DFT results

crystal, symmetry, method, formation energy [eV per atom]
Cd2Zn2Ta2O9, P-3c1, DFT (r2SCAN), -2.23